| Crystal | Symmetry | Case | Method | Average volume per atom [Å^3/atom] |
|---|---|---|---|---|
| ZrTa2C | P63/mmc | - | HSE12s+SOC | 16.1 |
| gold tin antimonide Au4SnSb | #123 | - | hybrid DFT (HSE06) | 20.2 |
| LiRhSe2 | R-3m | - | rSCAN | 18.3 |
| PbCd4Te4Se | Imm2 | - | DFT (r2SCAN) | 36.2 |
| Ga9NAs8 | P31m | +1.6% biaxial strain in the (10-10) plane | DFT (r2SCAN) | 21.7 |
| cesium iridium sulfide CsIrS2 | #194 | - | rSCAN | 22.3 |
| chalcopyrite CuBSe2 | #122 | uniaxial [001] strain of -3% | PBEsol+D3 | 16.4 |
| Cu2ScInW4O16 | C2 | - | r2SCAN+D3(BJ) | 11.4 |
| Cu2PS4 | #121 | - | DFT (r2SCAN) | 19.4 |
| K3BiTe4 | I-43m | - | DFT (r2SCAN) | 39.3 |
| intermetallic Y2CuAu | #225 | - | vdW-DF-C09 | 21.2 |
| barium scandium zirconium oxide Ba3Sc2ZrO9 | #164 | under biaxial strain of +1.5% in the (11-20) plane | DFT (PBEsol) | 14.7 |